Simulation summary

r²SCAN gives Rb5LaO4 (Pmmn) a volumetric mass density of 3.97 g/cm3, an E_hull (compound itself excluded from the hull) of 8 meV/atom and an E_coh of 3.66 eV atom⁻¹. r2SCAN with independent particles and G0W0's gap, where absorption reaches 1 per μm gives Na3Hg6Sn4F23 (No. 1) (gap: G0W0, wavelength: 589, thickness: 500) (remark: by direct transitions alone, 0.18 eV above the indirect gap) a threshold energy hν for an absorption coefficient of 1 per micron of 4.66 eV. r2SCAN with the coupling to phonons predicts that Pd2GaSi (No. 225) has a γ (r2SCAN) of 5.25 mJ/(mol K²). r²SCAN gives PbHfO3 (No. 161) a hydrostatic piezoelectric coefficient d_h of 44.7 pC/N, a minimum principal strain per unit electric field along the polar axis of 9.2 pC/N, a max. piezoelectric shear coefficient d_shear of 83.3 pC/N and a maximum thickness-shear mode (TSM) coupling k² of 35.1 %.